DFT results

We ran rev-vdW-DF2 on adsorbed SiH3N(CH3)2 on the Si-terminated (111) surface of C54-phase TiSi2 at a CH3 precoverage of 8.8 nm⁻² (periodic surface cell of 1.36 square nanometres) (remark: the surface itself rearranges; an adsorbed state may be short-lived; it may split as it lands; may include a further rebuilding of the surface) and found that its C–N bond length in the adsorbate is 1.46 angstrom, its N–Si bond length in the adsorbate is 1.74 angstrom and its longest silicon-hydrogen bond length in the adsorbate is 1.50 angstrom.
We ran rev-vdW-DF2 on the Al(N(CH3)2)(C2H5) adsorbate on the Al-terminated ZrAl3(110) surface (D0₂₃ structure) and found that its C–N bond length in the adsorbate is 1.48 angstrom.